Calculated properties

a free-standing (100) film of 6 cation layers cut from polar orthorhombic (Pca21) HfO2, polar axis c, 1×2 cell, bare, doped with 1 Al for Hf and 1 F for O per 51 Å² cell, dopants in the outermost cation layer
functional: r²SCAN+rVV10
remark: this method missed its lab check; the doped film is only metastable with the dopants in the middle; includes a rearrangement of a face with the dopants in the middle
segregation energy relative to the film center (negative = favorable): -1.513 eV per Al